Computed values

According to DFT (PBEsol), post-aragonite CaCO3 in Pmmn (remark: doubtful) has a CBM effective mass of 2.40 m_e. According to DFT (r2SCAN), Pb2CdNSb in P4/mmm has a ρ of 9.095 g cm⁻³, an average nearest-neighbor distance ⟨dNN⟩ of 2.605 Å and a unit cell dimension a of 5.297 Å. According to hybrid DFT (HSE06), Ag2Sb2MnTe6 in C2/m has a formation energy of -0.18 eV/atom. At the DFT (r2SCAN) level, Gd2Pd6In in P-3m1 (-1.5% uniaxial strain along [0001]) shows a net spin moment of 1.60 μ_B/atom. According to evGW0@r2SCAN, C7H3F2As in P21/m has a calculated energy gap of 4.40 eV. In the lab, CuAlS2 (chalcopyrite, I-42d) shows a band gap of 3.49 eV (direct). At the hybrid DFT (HSE06) level, CuAlS2 in P1 shows a calculated energy gap of 2.00 eV. At the PET-OMat-S (machine-learned potential) level, Mg2Pt9Ru in P4/mmm shows a bulk modulus of 197 GPa. According to HSEsol, Cu2SO4 in P2/c has a calculated direct gap Eg,dir of 2.611 eV. According to hybrid DFT (HSE06), Y2Ni4AlGe3 in P-4m2 (under uniaxial strain of +1.5% in the [100] direction) has a calculated energy gap of 0.00 eV. According to EV93, NaTbSe2 in R-3m has a largest single-site spin moment (m_max) of 5.742 μ_B. According to rSCAN, ZrNbCoSi2 in I-4m2 has a net spin moment of 0.42 μ_B/atom. According to MACE-MPA-0 (machine-learned potential), Ir4CuNi3 in Amm2 has a total-energy difference E − E(ordered Fmm2) of 2.717 meV/atom. According to DFT (PBEsol), ScPd2 in Fd-3m (remark: doubtful: two programs disagree under PBEsol) has a formation energy of -0.69 eV/atom. According to MACE-MPA-0 (machine-learned potential), MnFeCo3Ni3 in Cccm (-2% biaxial strain in the (001) plane) has an average volume per atom of 11.1 Å3/atom. At the r2SCAN+D3(BJ) level, Se2S in P21 (-3.6% (001) biaxial strain) (remark: doubtful: it relaxed to a cell whose proportions differ from the given one's by over 8%) shows a CBM effective mass of 0.39 m_e. In experiments on CO2 (solid, Pa-3), the Young's modulus is 13.12 GPa (80 K). According to hybrid DFT (HSE06), beta-cristobalite-like CO2 has a calculated direct gap Eg,dir of 10.42 eV, a polycrystalline shear modulus in the Voigt-Reuss-Hill approximation of 140.7 GPa, a Hill-averaged Young's modulus of 327.0 GPa, a C11 of 342.6 GPa, a C12 of -24.48 GPa and a C13 of 130.6 GPa.